Crystal	Space group	System	Method	Remark	Result
tetragonal α-cristobalite SiO2(101) with single silanols (4.9 per square nanometre) and 2.5 added HF per square nanometre	-	one impact of a neutral 25 eV Ar atom, normal incidence, impact line 1.30 Å from an O atom 1.1 Å below the top and 0.26 Å from a Si atom 2.1 Å below the top, slab at 0 K	r2SCAN molecular dynamics	one trajectory, not a mean	kinetic energy of the atoms remaining in or on the target in the last MD frame (244 fs) 6.26 eV; ΔE_pot(t_end = 244 fs) 5.59 eV; dissipated energy E_diss from damping that mimics the surrounding solid (end of run, 244 fs) 11.33 eV
corundum (Al2O3)	-	F substitutional on O neighboring a Hf substitutional on Al, charge +1, spin 1/2, about C1 symmetry, nucleus: O with 4 Al at 1.88 to 2.04 Å, 3.03 Å from the atom with the most spin	r2SCAN on HSE06 geometries	in a test radical the isotropic part was over 25% off the all-electron value	¹⁷O A_iso -35.1 MHz; anisotropic ¹⁷O hyperfine coupling constant b (A∥ = a + 2b) -3.09 MHz
monoclinic HfO2	-	B substitutional on Hf, q = +3, B relaxed into a vacancy–B_i-like complex, phonon–electron scattering omitted, n_def = 1 × 10^20 cm^-3, directional avg.	HSE06 (partly with r2SCAN force constants) + T-matrix and Boltzmann transport	the same calculation in r2SCAN missed its lab check on dopants that give free carriers; the defect's scattering is probably a little low; the host's anharmonic force constants fit less well than usual	κ_lat at 300 K with boundary scattering (L = 20 nm) 4.15 W/m·K; κ_lat at 300 K with boundary scattering (L = 100 nm) 5.85 W/m·K; κ_lat at 300 K with boundary scattering (L = 1000 nm) 7.91 W/m·K
Ru(0001) with no preadsorbed species	-	band of the antisymmetric N-C stretch of CH3 bonded to N (mixed with the rock of CH3 bonded to N; one mode per cell) at the reacting site after the step SiMe3* → SiMe2* + Me* (earlier: SiMe3(NMe2) dissociates at its bond to NMe2), cell area 1.0 nm²	rev-vdW-DF2	the product may have lower forms	mean bond length ⟨r⟩ of the stretching bonds 1.467 Å
bare NiAl(110)	-	ordered monolayer of the thiol C6H6S (R-SH → RS* + ½ H2, R = phenyl), 3.46 molecules per nm², 2 per cell	BEEF-vdW on rev-vdW-DF2 geometries	this kind of calculation missed its lab check; such changes were mostly too negative	WF shift vs. uncoated substrate -1.06 eV
(0001) surface of GaN, hydrogen-terminated away from the reaction site	-	reaction N2H4(g) + CH3* → N2H3* + CH4(g) (exchange with a surface group; the molecule's H atom bonds to the surface group's C atom, and the rest of the molecule stays on the surface) at a surface Ga atom, 0.75 ML H coverage, H on an adjacent Ga, 1.05 nm² surface cell	r2SCAN+rVV10	-	d(H–C) at the TS (bond formed) 1.39 Å; d(N–H) at the TS (bond cleaved) 1.40 Å; d(Ga–C) at the TS (bond cleaved) 2.21 Å; lower bound on ν_imag at the transition state 1341 1/cm
In-Zn-O in the amorphous phase (In:Zn at. ratio 2:1)	-	In atom (bonded to 6 O at 2.08 to 2.29 Å), quenched, defect-free, sample ID 3	LAK on r2SCAN geometries	such values missed their lab check, which had only other elements; a learned potential made the glass	¹¹⁵In C_Q -151 MHz
gas-phase ion-pair formation e⁻ + As(NHMe)3 → As(NHMe)2⁻ + NHMe⁺ (rearranged) + e⁻	-	-	CCSD(T)//ωB97X-D3(BJ)	not checked against measurements	thermodynamic threshold (T = 0 K) 7.92 eV
bare (111)-oriented iridium surface	-	Hf atom (bonded to 4 N, and to 2 Ir of the surface) of intact adsorbed Hf(NEtMe)4, 0.63 nm⁻² coverage	r2SCAN+rVV10	-	shortest Hf-N bond distance 2.05 Å; longest Hf–N bond 2.37 Å; smallest r(Hf–Ir) to a substrate atom 2.86 Å; max. Hf-Ir bond length (adsorbate-substrate) 2.92 Å; height z (z = 0 at the top heavy atom of the adsorbate-free surface) 2.6 Å
monoclinic ZrO2	P21/c	C on O's site next to Cl on O's site, charge -2, spin 1/2, on the O site with 4 Zr at a mean 2.21 Å and the O site with 3 Zr at a mean 2.09 Å, about C1 symmetry, nucleus: O with 4 Zr at 2.15 to 2.28 Å, 3.75 Å from the atom with the most spin	DD-PBE0 on HSE06 geometries	the sign means little, as η is near 1	electric quadrupole interaction constant eQV_zz/h of O-17 -0.45 MHz
antiferrodistortive SrTiO3	-	Na substitutional on Sr neighboring a Na substitutional on Sr, charge -1, spin 1/2, about C1 symmetry, nucleus: Na with 11 O at 2.60 to 2.97 Å, part of the defect, 6.19 Å from the atom with the most spin	r2SCAN on HSE06 geometries	this charge is never the stable one; some of the distortion may be the host's own; the isotropic part lacks core polarization	²³Na isotropic hyperfine coupling constant -0.03 MHz; b(²³Na) [A∥ = a + 2b] 0.07 MHz
H diffusion along the coincidence interface of Ru(0001) with two sheets of graphene	-	matched at 13:16 surface cells, rotated by 13.9°, graphene strained by -1% and -1%	rev-vdW-DF2	the same calculation in r2SCAN missed its lab check; an idealized interface	E_seg relative to the most stable bulk Ru site (negative = bound) -0.51 eV
clean Ge(100)-p(2×2) with buckled dimers	-	reaction SiCl3* → SiCl2* + Cl* (further dissociation; following Si2Cl6 → SiCl3* + SiCl3*; the grafted Si is bonded to one Ge of the surface; SiCl3 = trichlorosilyl), 1.28 nm² surface cell	r2SCAN+rVV10	the saddle may be that of another motion	d(Cl–Ge) at the TS (bond formed) 2.22 Å; d(Si–Ge) at the TS (bond formed) 3.91 Å; d(Si–Cl) at the TS (bond cleaved) 4.20 Å; lower bound on ν_imag at the transition state 28 1/cm
hexagonal La2O3	P-3m1	Ni on La's site, charge -1, spin 1, about C3v symmetry, nucleus: Ni with 4 O at 2.00 to 2.03 Å, part of the defect and with the most spin	PBEsol on HSE06 geometries	not checked against measurements	eQV_zz/h for ⁶¹Ni 14.0 MHz
gas-phase proton-transfer reaction TaHCl4 + H2 → TaH2Cl3 + HCl	-	-	transition-state theory with Eckart tunneling on ωB97M-V//ωB97X-D3(BJ)	this method missed its lab check on rates	log10 of the high-pressure-limit rate constant (cm³ molecule⁻¹ s⁻¹) at 100 °C -30.7; log10 of the high-pressure-limit rate constant (cm³ molecule⁻¹ s⁻¹) at 200 °C -26.6; log10 of the high-pressure-limit rate constant (cm³ molecule⁻¹ s⁻¹) at 300 °C -24.0; log10 of the high-pressure-limit rate constant (cm³ molecule⁻¹ s⁻¹) at 400 °C -22.1
NH2 adsorbed on AlN(10-10), with one OH on each top Al and one H on each top N	-	coverage 1.08 per nm², intact	rev-vdW-DF2//r2SCAN+rVV10	not checked against measurements; the surface is metastable, as it has a lower form	adsorption energy, defined as E(adsorbate/surface) − E(surface) − E(free adsorbate) -0.36 eV